Simulation summary

Within optB88-vdW, 2H-WS2 is found to have a lowest optical phonon at the zone centre (negative if imaginary) of 24.23 cm⁻¹.
WMo2 [P-3m1] (-2.4% uniaxial strain along [0001]) was studied in DFT (PBEsol), where its lowest optical phonon at the zone centre (negative if imaginary) equals 172.1 cm⁻¹.
SiGe [P-6m2, #187] (+0.8% uniaxial strain along [11-20]) was studied in GFN1-xTB (tight binding), where its lowest optical phonon at the zone centre (negative if imaginary) equals 47.43 cm⁻¹.
Within PET-OMat-S (machine-learned potential), Hg4Se3S [P-43m, #215] is found to have a lowest optical phonon at the zone centre (negative if imaginary) of 20.43 cm⁻¹.
Within DFT (PBEsol), BiScO3 [R3c, #161] (at 5 GPa) is found to have a lowest optical phonon at the zone centre (negative if imaginary) of 87.54 cm⁻¹, a mean electronic relative permittivity of 6.354, a long-wavelength refractive index (mean over directions) of 2.521 and a birefringence (extraordinary less ordinary index) of -0.083.
ZrN [P63/mmc] (+0.8% biaxial strain in the (0001) plane) was studied in r2SCAN meta-GGA, where its lowest optical phonon at the zone centre (negative if imaginary) equals 170.8 cm⁻¹.
Within SCC-DFTB (tight binding), 2H-Si (+1% uniaxial strain along [1-100], other dimensions held) is found to have a lowest optical phonon at the zone centre (negative if imaginary) of 125.8 cm⁻¹.
Ga5AlP6 [P3m1, #156] (+0.5% biaxial strain in the (0001) plane) was studied in DFT (PBE), where its lowest optical phonon at the zone centre (negative if imaginary) equals 49.12 cm⁻¹.
CdMgGa4O8 [F-43m] was studied in MACE-MPA-0 (machine-learned potential), where its lowest optical phonon at the zone centre (negative if imaginary) equals 121.0 cm⁻¹.
Li2BiAsO6 [R3, #146] was studied in MACE-MPA-0 (machine-learned potential), where its lowest optical phonon at the zone centre (negative if imaginary) equals 104.5 cm⁻¹.
CdZnTe2 [R3m] (-0.75% biaxial strain in the (0001) plane) was studied in DFT-LDA, where its lowest optical phonon at the zone centre (negative if imaginary) equals 33.87 cm⁻¹.
Within PET-OMAD-S (machine-learned potential), hexagonal-diamond Ge [P6_3/mmc, #194] (+1% uniaxial strain along [11-20]) is found to have a lowest optical phonon at the zone centre (negative if imaginary) of 55.99 cm⁻¹.